DFT results

## α-aluminum(III) oxide (R3̄c, No. 167), Al-site Ca
DFT-HSE06 results
remark: a lower state may be missing; a charge may not be stable; not checked against measurements
ZPL energy for electron capture by the 0 charge state: 7.16 eV
relaxation energy E_rel (electron capture, initial charge 0): 1.65 eV
⟨ħω⟩ (e⁻ capture, initial q = 0): 88 meV
lower limit on the Huang–Rhys factor for electron capture by a center of charge 0: 18.8
classical NMP barrier (e⁻ capture, initial charge state 0): 4.62 eV
luminescence peak if a centre of charge 0 captures an electron radiatively: 5.52 eV

## clean AlN(101̄0) surface, Si atom (bonded to 3 C and N) of intact adsorbed SiMe3(NMe2), coverage 1.08 per nm²
r2SCAN ΔSCF on r2SCAN+rVV10 geometries results
remark: not checked against measurements; at best metastable, as a reacted form is lower
Si 2p3/2 binding energy minus that of Si coordinated by one N and 3 C in gas-phase N-(trimethylsilyl)dimethylamine: 0.29 eV
initial-state part of the Si 2p3/2 shift (relative to Si bonded to N and 3 C in gaseous SiMe3(NMe2)): 1.41 eV
final-state (screening) part of the Si 2p3/2 shift (relative to Si bonded to N and 3 C in gaseous SiMe3(NMe2)): -1.12 eV